First-principles data

At the DFT (LDA) level, the (100) facet of barium palladium aluminum silicide BaPdAlSi2 (I-4m2, No. 119) (6.4 Å thick) shows a work function of 3.47 eV.
At the DFT (r2SCAN) level, a neutral barium monovacancy (next to 2 Rh) in intermetallic Ba5RhAu2 (Pbam, No. 55) (32-atom supercell, referenced to the pure elements) shows a defect formation energy of 1.53 eV.
At the DFT (r2SCAN) level, gallium replacing aluminum (4-fold site) in intermetallic Ba5InAl5 (P-6m2, No. 187) (substitution level 1/15) (remark: doubtful: the cells may differ in a second way, such as a distortion that only some of them made, so their differences needn't come from the stated change) shows a substitution energy of -0.45 eV.
At the DFT-PBEsol level, the hafnium phosphide Hf4P5 (I4/m, No. 87) shows a volume of 19.0 Å³/atom.
According to rev-vdW-DF2, F substituting for O (site 1 of 24) in K4H4Se2Mo5O23 (C2) (1 in 46) has a net spin moment of the cell of 1 μB and a largest spin moment on one atom of 0.744 μB.
According to hybrid DFT (HSE06), a neutral ruthenium monovacancy in intermetallic CaRuGa2 (R-3m, No. 166) (32-atom supercell, referenced to the pure elements) (remark: doubtful: it includes the strain energy of another functional's geometry) has a defect formation energy of 0.79 eV.
According to SG4, Ti3S4Se2 (P3m1) has a density of states within about 0.4 eV of the Fermi level of 0.278 states/eV per atom.
At the hybrid DFT (HSE06) level, intermetallic Ir4Co5 (I4/mmm, No. 139) (remark: doubtful: it includes the strain energy of another functional's geometry) shows an energy of formation of 0.04 eV/atom.